- reaction Al(N(CH3)2)2(iPr-amd)* → Al(N(CH3)2)(iPr-amd)* + N(CH3)2* on Al-terminated NiAl(100), iPr-amd: N,N'-diisopropylacetamidinate: harmonic transition-state theory on rev-vdW-DF2 (remark: this method missed its lab check on barriers) log10(k_1/s⁻¹), forward step, T = 200 °C 8.8, log10(k_1/s⁻¹), forward step, T = 300 °C 9.9, log10(k_1/s⁻¹), forward step, T = 400 °C 10.6, log10 k_b (s⁻¹ per site, unit coverages) at 300 °C 3.6, log₁₀ of the surface reaction probability per collision from the gas phase at 300 °C 0.0